Simulation summary

CoIr₂PtSi₄ (Pm) was studied in r2SCAN+rVV10, where its calculated E_g equals 0.00 eV.